formula & space group & theory & result & experiment \\
\hline
rhombohedral InGaO$_3$ & R$\bar{3}$, #148 & r2SCAN meta-GGA & mean linear thermal expansion (100 K) 2.3 ppm/K; mean linear thermal expansion (200 K) 5.2 ppm/K; mean linear thermal expansion (300 K) 6.8 ppm/K; mean linear thermal expansion (400 K) 7.6 ppm/K; mean linear thermal expansion (500 K) 8.1 ppm/K; mean linear thermal expansion (700 K) 8.5 ppm/K & - \\
cubic PuB$_6$ & Pm$\bar{3}$m, #221 & r2SCAN meta-GGA & mean linear thermal expansion (100 K) 2.8 ppm/K; mean linear thermal expansion (200 K) 3.9 ppm/K; mean linear thermal expansion (300 K) 5.1 ppm/K; mean linear thermal expansion (400 K) 6.0 ppm/K; mean linear thermal expansion (500 K) 6.7 ppm/K; mean linear thermal expansion (700 K) 7.5 ppm/K & - \\
C49 TiSi$_2$ & Cmcm, #63 & r2SCAN meta-GGA & mean linear thermal expansion (1000 K) 11.1 ppm/K; mean linear thermal expansion (1300 K) 11.2 ppm/K & - \\
β-GaS & - & r²SCAN+rVV10 & mean linear thermal expansion (100 K) 5.1 ppm/K; mean linear thermal expansion (200 K) 8.2 ppm/K; mean linear thermal expansion (300 K) 9.3 ppm/K; mean linear thermal expansion (400 K) 9.7 ppm/K; mean linear thermal expansion (500 K) 10.0 ppm/K; mean linear thermal expansion (700 K) 10.2 ppm/K & - \\
orthorhombic ordered In$_{0.5}$Al$_{0.5}$N & Pna2$_1$, #33 & r2SCAN meta-GGA & mean linear thermal expansion (100 K) 0.6 ppm/K; mean linear thermal expansion (200 K) 2.2 ppm/K; mean linear thermal expansion (300 K) 3.6 ppm/K; mean linear thermal expansion (400 K) 4.5 ppm/K; mean linear thermal expansion (500 K) 5.0 ppm/K; mean linear thermal expansion (700 K) 5.5 ppm/K & - \\
ZrCoSi & Pnma & r2SCAN meta-GGA & mean linear thermal expansion (100 K) 3.9 ppm/K; mean linear thermal expansion (200 K) 6.8 ppm/K; mean linear thermal expansion (300 K) 7.7 ppm/K; mean linear thermal expansion (400 K) 8.1 ppm/K; mean linear thermal expansion (500 K) 8.2 ppm/K; mean linear thermal expansion (700 K) 8.3 ppm/K & - \\
wurtzite GaN & P6$_3$mc, #186 & r2SCAN meta-GGA & mean linear thermal expansion (100 K) 0.8 ppm/K; mean linear thermal expansion (200 K) 2.5 ppm/K; mean linear thermal expansion (300 K) 3.9 ppm/K; mean linear thermal expansion (400 K) 4.7 ppm/K; mean linear thermal expansion (500 K) 5.2 ppm/K; mean linear thermal expansion (700 K) 5.7 ppm/K & linear thermal expansion coefficient = 5.6 10⁻⁶/K (single crystal, substrate) \\
cubic Ti$_3$VN$_4$ & Pm$\bar{3}$m, #221 & r2SCAN meta-GGA & mean linear thermal expansion (100 K) 2.4 ppm/K; mean linear thermal expansion (200 K) 5.3 ppm/K; mean linear thermal expansion (300 K) 7.0 ppm/K; mean linear thermal expansion (400 K) 7.8 ppm/K; mean linear thermal expansion (500 K) 8.3 ppm/K; mean linear thermal expansion (700 K) 8.8 ppm/K & - \\
HgCd7Te8 & F-43m & r²SCAN+rVV10 & mean linear thermal expansion (100 K) 2.3 ppm/K; mean linear thermal expansion (200 K) 4.2 ppm/K; mean linear thermal expansion (300 K) 4.6 ppm/K; mean linear thermal expansion (400 K) 4.7 ppm/K; mean linear thermal expansion (500 K) 4.8 ppm/K; mean linear thermal expansion (700 K) 4.9 ppm/K & - \\
tetragonal AgCd$_2$AlS$_4$ & I$\bar{4}$2m, #121 & r2SCAN meta-GGA & mean linear thermal expansion (1000 K) 6.4 ppm/K; mean linear thermal expansion (1300 K) 6.4 ppm/K & - \\
Co3N & P6322 & r2SCAN meta-GGA & mean linear thermal expansion (1000 K) 10.6 ppm/K; mean linear thermal expansion (1300 K) 10.5 ppm/K & - \\
cubic Zn$_4$B$_6$O$_{12}$S & I$\bar{4}$3m, #217 & r2SCAN meta-GGA & mean linear thermal expansion (1000 K) 6.1 ppm/K; mean linear thermal expansion (1300 K) 6.4 ppm/K & - \\